[r²SCAN, from the Fermi surface] ZrFeP (Pnma, #62): direction-averaged plasma frequency = 1.97 eV
[r²SCAN, from the Fermi surface] ScZr₃Cd₄ (I4/mmm, #139): direction-averaged plasma frequency = 1.83 eV
[r²SCAN+rVV10, from the Fermi surface] YRh4Si2 (P42/mnm): direction-averaged plasma frequency = 3.79 eV
[r²SCAN, from the Fermi surface] LiAu₂Ga (Fm3̄m, #225): direction-averaged plasma frequency = 8.42 eV